Computed values

When cubic Ni$_{3}$MnS$_{4}$ in No. 215 is calculated with r2SCAN, the unit-cell edge length a is 5.107 Å.

We ran r2SCAN on W$_\text{Co}$ in L12 Co$_{3}$V (1 out of 24) and found that its unit-cell edge length a is 3.501 Å, its average nearest-neighbor distance at the 12-coordinate dopant site is 2.537 Å and its volume change per atom is 2.206 %.

When rhombohedral TlKCl$_{2}$ in No. 160 is calculated with HSE06, the unit-cell edge length a is 4.440 Å, the c lattice constant is 23.32 Å, the calculated density is 3.933 g/cm3, the mean nearest-neighbor separation is 3.187 Å and the shortest interatomic contact is 3.160 Å.

When Al$_\text{Cd}$ (site 3 of 3) in tetragonal ordered Mg$_{0.125}$Cd$_{0.875}$Te in No. 121 (1 out of 14) is calculated with r2SCAN, the unit-cell edge length a is 6.553 Å, the c lattice constant is 26.18 Å, the average nearest-neighbor distance at the 4-coordinate dopant site is 2.712 Å and the volume change per atom is 0.174 %.

When B substituting for C (5-fold site) in Mg2C3 in C2/m (1 in 36) is calculated with r2SCAN, the unit-cell edge length a is 4.750 Å, the b lattice parameter is 4.706 Å, the c lattice constant is 5.056 Å, the ⟨d$_{NN}$⟩ at the dopant site is 1.418 Å and the volume change per atom is 0.968 %.

When Zr substituting for Ag (5-fold site) in Ag6SiSO8 in I41/amd (1 in 12) is calculated with r2SCAN, the unit-cell edge length a is 6.893 Å, the c lattice constant is 18.89 Å, the average nearest-neighbor distance at the 2-coordinate dopant site is 1.988 Å and the volume change per atom is 3.300 %.

When Y4IrSe3 in Cmmm is calculated with r2SCAN, the unit-cell edge length a is 8.326 Å, the b lattice parameter is 11.68 Å, the c lattice constant is 4.031 Å, the calculated density is 6.646 g/cm3, the mean nearest-neighbor separation is 2.835 Å and the average bond length from Ir to its 6 closest atoms is 2.765 Å.

We ran HSE06 on orthorhombic SrH$_{2}$F$_{4}$ in No. 70 and found that its unit-cell edge length a is 5.732 Å, its b lattice parameter is 10.69 Å, its c lattice constant is 11.53 Å, its calculated density is 3.116 g/cm3, its mean nearest-neighbor separation is 1.332 Å and its average bond length from Sr to its 8 closest atoms is 2.520 Å.

When Se substituting for O (3-fold site) in Na2MnTeO6 in R3 (1 in 24) is calculated with r2SCAN, the unit-cell edge length a is 5.190 Å, the c lattice constant is 16.20 Å, the average nearest-neighbor distance at the 2-coordinate dopant site is 2.413 Å and the volume change per atom is 4.489 %.

When triclinic Ni$_{2}$Sr$_{2}$As$_{2}$N in No. 2 is calculated with r2SCAN, the unit-cell edge length a is 3.969 Å, the b lattice parameter is 6.130 Å, the c lattice constant is 6.306 Å, the calculated density is 5.737 g/cm3, the mean nearest-neighbor separation is 2.206 Å and the average bond length from As to its 3 closest atoms is 2.366 Å.

When Mg$_\text{Ni}$ in face-centered cubic Ni (1 out of 27) is calculated with PBEsol, the unit-cell edge length a is 3.481 Å, the average nearest-neighbor distance at the 12-coordinate dopant site is 2.491 Å and the volume change per atom is 1.507 %.

We ran r2SCAN on Mn$_\text{Si}$ in Mn5Si3-type Y$_{5}$Si$_{3}$ (1 out of 12) and found that its unit-cell edge length a is 8.477 Å, its c lattice constant is 6.388 Å, its average nearest-neighbor distance at the 11-coordinate dopant site is 3.196 Å and its volume change per atom is 0.531 %.

We ran PBEsol on CsMnBiCl6 in P312 and found that its unit-cell edge length a is 6.828 Å and its c lattice constant is 7.578 Å.

We ran r2SCAN on tetragonal Ga$_{3}$VTi$_{4}$ in No. 139 and found that its unit-cell edge length a is 4.380 Å and its c lattice constant is 12.79 Å.

When Re$_\text{Ga}$ (site 2 of 2) in monoclinic Ga$_{4}$CaO$_{7}$ in No. 15 (1 out of 8) is calculated with HSE06, the unit-cell edge length a is 13.23 Å, the b lattice parameter is 9.007 Å, the c lattice constant is 5.741 Å, the average nearest-neighbor distance at the 4-coordinate dopant site is 1.948 Å and the volume change per atom is 1.032 %.

When P substituting for S (site 2 of 6) in Mo3SnS6Se2 in P3m1 (1 in 18) is calculated with r²SCAN+rVV10, the unit-cell edge length a is 3.321 Å, the c lattice constant is 24.60 Å, the average nearest-neighbor distance at the 3-coordinate dopant site is 2.436 Å and the volume change per atom is -0.877 %.

We ran PBEsol on Fe$_\text{Ga}$ in B2 GaCo (1 out of 16) and found that its unit-cell edge length a is 2.838 Å, its average nearest-neighbor distance at the 8-coordinate dopant site is 2.455 Å and its volume change per atom is -0.171 %.

We ran r²SCAN+D3(BJ) on Ga$_\text{Zn}$ in beta-ZnC$_{2}$O$_{4}$ (1 out of 6) and found that its unit-cell edge length a is 5.287 Å, its b lattice parameter is 5.011 Å, its c lattice constant is 6.151 Å, its average nearest-neighbor distance at the 6-coordinate dopant site is 2.022 Å and its volume change per atom is -0.422 %.

We ran r2SCAN on Rh substituting for Cu in BaCu2O2 in I41/amd (1 in 12) and found that its unit-cell edge length a is 5.745 Å, its c lattice constant is 10.05 Å, its average nearest-neighbor distance at the 2-coordinate dopant site is 1.967 Å and its volume change per atom is 0.743 %.

We ran r2SCAN on Hg$_\text{Cd}$ in monoclinic ZnCdMgS$_{3}$ in No. 5 (1 out of 5) and found that its unit-cell edge length a is 5.621 Å, its b lattice parameter is 17.04 Å, its c lattice constant is 3.974 Å, its average nearest-neighbor distance at the 4-coordinate dopant site is 2.556 Å and its volume change per atom is 0.173 %.

When rhombohedral AgNiPt$_{2}$ in No. 166 is calculated with r2SCAN, the unit-cell edge length a is 2.766 Å, the c lattice constant is 26.78 Å, the calculated density is 15.63 g/cm3, the mean nearest-neighbor separation is 2.633 Å and the shortest interatomic contact is 2.588 Å.

When tetragonal Zn$_{2}$Pd$_{3}$Ti in No. 123 is calculated with r2SCAN, the unit-cell edge length a is 2.879 Å, the c lattice constant is 10.44 Å, the calculated density is 9.554 g/cm3, the mean nearest-neighbor separation is 2.658 Å and the shortest interatomic contact is 2.634 Å.

When tetragonal BiScCd in No. 129 is calculated with r2SCAN, the unit-cell edge length a is 4.797 Å, the c lattice constant is 6.914 Å, the calculated density is 7.646 g/cm3, the mean nearest-neighbor separation is 3.010 Å and the average bond length from Sc to its 12 closest atoms is 3.199 Å.

When Y$_\text{Sr}$ in cubic ordered Sr$_{0.25}$Ca$_{0.75}$O in No. 221 (1 out of 8) is calculated with r2SCAN, the unit-cell edge length a is 4.885 Å, the average nearest-neighbor distance at the 6-coordinate dopant site is 2.310 Å and the volume change per atom is -0.989 %.